In2IrBa (Cmcm) / r2SCAN / vF,rms 0.55 ×10⁶ m/s / logarithmic average phonon frequency ω_log 8.9 meV / λ-weighted rms phonon frequency √⟨ω²⟩ 11 meV / Eliashberg function moment 2∫ω α²F(ω) dω 49 meV² / phonon energy ħω where cumulative λ(ω) reaches λ/2 9.2 meV / maximum phonon energy 20 meV
Pt2Te (P63/mmc) / PBEsol with spin–orbit coupling / vF,rms 0.61 ×10⁶ m/s / logarithmic average phonon frequency ω_log 11 meV / λ-weighted rms phonon frequency √⟨ω²⟩ 13 meV / Eliashberg function moment 2∫ω α²F(ω) dω 78 meV² / phonon energy ħω where cumulative λ(ω) reaches λ/2 11 meV / maximum phonon energy 24 meV
Rh2LaSi2 (I4/mmm) / r2SCAN / vF,rms 0.47 ×10⁶ m/s / logarithmic average phonon frequency ω_log 20 meV / λ-weighted rms phonon frequency √⟨ω²⟩ 26 meV / Eliashberg function moment 2∫ω α²F(ω) dω 280 meV² / phonon energy ħω where cumulative λ(ω) reaches λ/2 20 meV / maximum phonon energy 52 meV
Heusler InAg2Nd / r2SCAN / vF,rms 0.71 ×10⁶ m/s / logarithmic average phonon frequency ω_log 6.4 meV / λ-weighted rms phonon frequency √⟨ω²⟩ 9.1 meV / Eliashberg function moment 2∫ω α²F(ω) dω 37 meV² / phonon energy ħω where cumulative λ(ω) reaches λ/2 5.7 meV / maximum phonon energy 18 meV
Ni2YSi2 (I4/mmm) / r2SCAN / vF,rms 0.48 ×10⁶ m/s / logarithmic average phonon frequency ω_log 21 meV / λ-weighted rms phonon frequency √⟨ω²⟩ 26 meV / Eliashberg function moment 2∫ω α²F(ω) dω 270 meV² / phonon energy ħω where cumulative λ(ω) reaches λ/2 19 meV / maximum phonon energy 48 meV
Sn2AgZr (P4/nmm) / r2SCAN / vF,rms 0.53 ×10⁶ m/s / logarithmic average phonon frequency ω_log 14 meV / λ-weighted rms phonon frequency √⟨ω²⟩ 16 meV / Eliashberg function moment 2∫ω α²F(ω) dω 110 meV² / phonon energy ħω where cumulative λ(ω) reaches λ/2 16 meV / maximum phonon energy 23 meV
Sn2LaCa (Amm2) / r2SCAN / vF,rms 0.32 ×10⁶ m/s / logarithmic average phonon frequency ω_log 12 meV / λ-weighted rms phonon frequency √⟨ω²⟩ 13 meV / Eliashberg function moment 2∫ω α²F(ω) dω 82 meV² / phonon energy ħω where cumulative λ(ω) reaches λ/2 12 meV / maximum phonon energy 22 meV
BiBa3O (Pm-3m) / r2SCAN / vF,rms 0.50 ×10⁶ m/s / logarithmic average phonon frequency ω_log 9.6 meV / λ-weighted rms phonon frequency √⟨ω²⟩ 13 meV / Eliashberg function moment 2∫ω α²F(ω) dω 69 meV² / phonon energy ħω where cumulative λ(ω) reaches λ/2 8.8 meV / maximum phonon energy 35 meV
Ir2Ni (Immm) / r2SCAN / vF,rms 0.45 ×10⁶ m/s / logarithmic average phonon frequency ω_log 18 meV / λ-weighted rms phonon frequency √⟨ω²⟩ 20 meV / Eliashberg function moment 2∫ω α²F(ω) dω 140 meV² / phonon energy ħω where cumulative λ(ω) reaches λ/2 19 meV / maximum phonon energy 30 meV
hexagonal AlPdEr / r2SCAN / vF,rms 0.50 ×10⁶ m/s / logarithmic average phonon frequency ω_log 11 meV / λ-weighted rms phonon frequency √⟨ω²⟩ 16 meV / Eliashberg function moment 2∫ω α²F(ω) dω 120 meV² / phonon energy ħω where cumulative λ(ω) reaches λ/2 11 meV / maximum phonon energy 35 meV
Zr5Ge3 (P63/mcm) / r2SCAN / vF,rms 0.39 ×10⁶ m/s / DOS at EF summed over both spin channels 0.39 per eV per atom / electron-phonon interaction constant λel-ph 0.27 / electron–phonon transport coupling constant λtr 0.29 / phonon energy at which the cumulative transport electron-phonon coupling reaches half its total 17 meV / phonon energy at which the cumulative resistivity at 77 K reaches 50% of its total 16 meV
Sn2La (Cmmm) / PBEsol with spin–orbit coupling / vF,rms 0.57 ×10⁶ m/s / logarithmic average phonon frequency ω_log 8.6 meV / λ-weighted rms phonon frequency √⟨ω²⟩ 11 meV / Eliashberg function moment 2∫ω α²F(ω) dω 62 meV² / phonon energy ħω where cumulative λ(ω) reaches λ/2 8.9 meV / maximum phonon energy 20 meV
epsilon-Ti2N (P42/mnm) / r2SCAN / vF,rms 0.40 ×10⁶ m/s / logarithmic average phonon frequency ω_log 34 meV / λ-weighted rms phonon frequency √⟨ω²⟩ 41 meV / Eliashberg function moment 2∫ω α²F(ω) dω 610 meV² / phonon energy ħω where cumulative λ(ω) reaches λ/2 32 meV / maximum phonon energy 80 meV
Ti4InN2S (P-6m2) / r2SCAN / vF,rms 0.36 ×10⁶ m/s / logarithmic average phonon frequency ω_log 31 meV / λ-weighted rms phonon frequency √⟨ω²⟩ 38 meV / Eliashberg function moment 2∫ω α²F(ω) dω 610 meV² / phonon energy ħω where cumulative λ(ω) reaches λ/2 31 meV / maximum phonon energy 71 meV
Pd4SrP2 (P42/mnm) / r2SCAN / vF,rms 0.44 ×10⁶ m/s / logarithmic average phonon frequency ω_log 13 meV / λ-weighted rms phonon frequency √⟨ω²⟩ 18 meV / Eliashberg function moment 2∫ω α²F(ω) dω 150 meV² / phonon energy ħω where cumulative λ(ω) reaches λ/2 13 meV / maximum phonon energy 42 meV
orthorhombic PdSi / r2SCAN / vF,rms 0.82 ×10⁶ m/s / logarithmic average phonon frequency ω_log 17 meV / λ-weighted rms phonon frequency √⟨ω²⟩ 22 meV / Eliashberg function moment 2∫ω α²F(ω) dω 180 meV² / phonon energy ħω where cumulative λ(ω) reaches λ/2 16 meV / maximum phonon energy 48 meV